Computed values

| Formula | Space group | Functional | Net moment [μB/atom] |
|---|---|---|---|
| yttrium nickel silicide (YNi4Si) | No. 65 | r²SCAN | 0.00 |
| sodium yttrium oxide (Na5YO4) | No. 59 | r²SCAN+rVV10 | 0.00 |
| PdAu6 intermetallic | No. 166 | PBEsol | 0.00 |
| hafnium molybdenum silicide (HfMoSi) | No. 189 | r²SCAN | 0.19 |
| Al17O21N3 | No. 1 | HSE06 | 0.00 |
| gallium aluminum nitride (Ga3AlN4) | No. 6 | LDA | 0.00 |
| CaScO2Cl | No. 12 | r²SCAN | 0.00 |
| Ni6Zn5Ga intermetallic | No. 10 | r²SCAN | 0.00 |